Calculated properties

We ran revTPSS on RuO2 (P42/mnm) (+3.6% shear strain between [110] and [001]) and found that its average DOS within approximately ±0.2 eV of the Fermi level is 0.549 states/eV per atom.